Calculated properties

vdW-DF2 run on CdCl2, 2D sheet, +2% biaxial strain in its plane finished: ionization potential = 8.47 eV
DFT-PBEsol run on W2MoTe2SSe3, 2D sheet, -0.75% biaxial strain in its plane (remark: doubtful) finished: ionization potential = 4.99 eV